Calculated properties

When Ga3In2P2Sb3 in R3m is calculated with DFT (r2SCAN), the ΔHf is -0.2 eV/atom.
When CuNb in Pm-3m is calculated with WC, the ΔHf is 0.2 eV/atom.
When ordered HfS1.5Se0.5 in Cm is calculated with rVV10, the ΔHf is -1.2 eV/atom.
When IrO8SSe in Cm is calculated with HSE06+D3(BJ) (remark: doubtful: it includes the strain energy of another functional's geometry), the ΔHf is -0.7 eV/atom.
We ran optB88-vdW on LaRuZn in P-62m (remark: doubtful: it includes the strain energy of another functional's geometry) and found that its ΔHf is -0.3 eV/atom.
When WSn2 in Fddd is calculated with DFT (LDA) (remark: doubtful: it includes the strain energy of another functional's geometry), the ΔHf is 0.1 eV/atom.
We ran hybrid DFT (HSE06) on Ni2Se3 in R-3 (remark: doubtful: it includes the strain energy of another functional's geometry) and found that its ΔHf is -0.3 eV/atom.
We ran DFT (r2SCAN) on Zn3STe2 in C222 and found that its ΔHf is -0.5 eV/atom.
When AuNi4Sn in C2/m is calculated with DFT (PBEsol), the ΔHf is -0.1 eV/atom.
When Sr2Ga2Bi in Cmmm is calculated with hybrid DFT (HSE06) (remark: doubtful: it includes the strain energy of another functional's geometry), the ΔHf is -0.6 eV/atom.
When Co4Ni3Ru in Pmm2 is calculated with AM05 (remark: doubtful: it includes the strain energy of another functional's geometry), the ΔHf is 0.1 eV/atom.
Experimentally, SnV3 (cubic, Pm-3n) has a formation enthalpy of -66.9 kJ/mol (298 K). When D019 SnV3 is calculated with r2SCAN+rVV10, the ΔHf is -0.1 eV/atom.
We ran r2SCAN+rVV10 on Ga2Ge3Se3Te3 in R3m and found that its ΔHf is -0.2 eV/atom.
We ran DFT (PBEsol) on La4Ga2O in I4/mmm and found that its ΔHf is -1.1 eV/atom.
We ran DFT (r2SCAN) on AgCl6Cs2Sc in Fm-3m and found that its ΔHf is -2.1 eV/atom.
When Cd3MgS6Zn2 in Cm is calculated with DFT (PBEsol), the ΔHf is -0.8 eV/atom.
When S4Se4SnZr3 in P3m1 is calculated with r2SCAN+D3(BJ), the ΔHf is -1.4 eV/atom.
We ran DFT (PBEsol) on TaRh2 in Cmcm and found that its ΔHf is -0.5 eV/atom.
We ran r2SCAN+D4 on C10H6Cl2N2O4 in P-1 and found that its ΔHf is -0.3 eV/atom.
We ran r2SCAN+rVV10+SOC on PbGeBr4 in C2/m and found that its ΔHf is -0.9 eV/atom.
When Br2La2Si in P-3m1 is calculated with HSE06+D3(BJ), the ΔHf is -1.7 eV/atom.
When Cl6CsGeSb in P312 is calculated with MACE-MPA-0 (machine-learned potential), the ΔHf is -1.3 eV/atom.
We ran MACE-MPA-0+D3(BJ) (machine-learned potential) on CsGeLi2O4Rb in P-1 and found that its ΔHf is -2.0 eV/atom.
When ClFH8N2 in F-43m is calculated with DFT (r2SCAN), the ΔHf is -0.8 eV/atom.